Calculated properties

Crystal	Case	Theory	Remark	μ_spin(q = +1) [μB]
monoclinic HfO2	F(O)-Sr(Hf) complex	DFT-HSE06	the host may rearrange around F_O–Sr_Hf(+1)	0